First-principles data

Formula	Symmetry	Functional	Result
CeScO2Se	P4mm	DFT-r2SCAN	electron mass (in the ab plane) 2.3 m_e; electron mass (along c) 42 m_e
ZnIn2Te2Se2	P1	GW (G₀W₀@r2SCAN)	computed least direct gap 1.88 eV; quasiparticle weight at valence top 0.77; quasiparticle weight at conduction bottom 0.79; computed band gap with spin-orbit coupling 1.75 eV; computed least direct gap with spin-orbit coupling 1.75 eV
Sr2Ga2Al3	C2/m	DFT-r2SCAN	mean Bader charge (Sr) 1.34 e; mean Bader charge (Ga) -1.44 e; mean Bader charge (Al) 0.07 e
ordered Ni2Ge0.5Si0.5	Pnma	DFT-r2SCAN	colour CIELAB (L*) 79; colour CIELAB (a*) 0.00; colour CIELAB (b*) 4; colour CIELAB (C*) 4
CrMn2Co	P4/mmm	DFT-r2SCAN	wavelength (dip in reflectance) 540 nm; reflectance (dip in reflectance) 50 %
Ca2Sc2Bi2As	I4/mmm	r2SCAN+rVV10	reflectance (450 nm) 44 %; reflectance (550 nm) 38 %; reflectance (633 nm) 39 %; reflectance (650 nm) 40 %
Rh2Pd13	P-1	DFT-r2SCAN	site moments (Rh) 1.42 μB
ZnSn2	Fm-3m	DFT-r2SCAN	states at the Fermi level per eV per atom of its element (Zn 3d) 0.011; states at the Fermi level per eV per atom of its element (Sn 5s) 0.076; states at the Fermi level per eV per atom of its element (Sn 5p) 0.35
C8H7FO3	C2	r2SCAN+rVV10	elastic constant (C46) -0.8 GPa
Li2ZnGa	F-43m	DFT-r2SCAN	permittivity at 633 nm (ε1) -6.6; permittivity at 633 nm (ε2) 1.7
HgHfCl6	R-3	r2SCAN+rVV10	distance to the next valence band 0.02 eV
ordered Hf0.5Ti0.5P	P-3m1	DFT-r2SCAN	resistivity times mean free path along worst axis 43.2 ×10⁻¹⁶ Ω m²
Mg3SiO4F2 norbergite	-	DFT-r2SCAN	field gradient Vzz (Si) -1.85 ×10²¹ V/m²; field gradient's asymmetry (Si) 0.16; field gradient Vzz (F) -4.74 ×10²¹ V/m²; field gradient's asymmetry (F) 0.60
V4O7F5	P1	DFT-HSE06	sizes of the largest moments within atomic spheres (V) 0.70 μB; sizes of the largest moments within atomic spheres (O) 0.11 μB
MgP3O9	Cc	DFT-r2SCAN	electrons per atom (filled shells, P 3p) 1.1; band centre from the valence band top (filled shells, P 3p) -5.62 eV; electrons per atom (filled shells, O 2p) 5.0; band centre from the valence band top (filled shells, O 2p) -2.82 eV
Mn6Ga2C	P4/mmm	DFT-r2SCAN	log moment slope with log volume 0.77; hydrostatic bulk modulus 100 GPa
Ba2CuMoO6	C2	r2SCAN+U	electrons per atom (filled shells, Ba 5p) 5.9; band centre from the valence band top (filled shells, Ba 5p) -10.91 eV; electrons per atom (filled shells, Cu 3d) 9.2; band centre from the valence band top (filled shells, Cu 3d) -3.45 eV; electrons per atom (filled shells, Mo 4d) 3.3; band centre from the valence band top (filled shells, Mo 4d) -4.46 eV
C6H8CdN10O4	C2/c	r2SCAN+rVV10	electron mass (at 16° from the normal to the bc plane) 15 m_e; electron mass (along b) 31 m_e; electron mass (at 16° from c) 47 m_e
CsPbNpTe3	P21/m	r2SCAN+rVV10	formation energy -1.1 eV/atom
CsRbCo2Br8	P-1	r2SCAN+U+rVV10	magnetic moment 0.0 μB/atom
Sc2Mg2Zn	I4/mmm	DFT-r2SCAN	computed band gap 0.0 eV
Cr5P3	I4/mcm	DFT-r2SCAN	largest spin moment within a sphere 2.12 μB; mean spin splitting in the top 1 eV of filled states 0.025 eV; mean spin splitting in the bottom 1 eV of empty states 0.022 eV; largest spin polarisation of a current 0.0 %
Cu3MnCr8Se16	R3m	DFT-r2SCAN	electrons per atom (filled shells, Cu 3d) 9.7; band centre from the Fermi level (filled shells, Cu 3d) -2.15 eV; electrons per atom (filled shells, Mn 3d) 5.3; band centre from the Fermi level (filled shells, Mn 3d) -3.34 eV; electrons per atom (filled shells, Cr 3d) 4.7; band centre from the Fermi level (filled shells, Cr 3d) -2.16 eV
GdCu2	Imma	DFT-r2SCAN	shear modulus 20.6 GPa; Young's modulus 57.2 GPa; Poisson ratio 0.39; density 8.78 g/cm³; hydrostatic bulk modulus 81.9 GPa; universal anisotropy index 0.53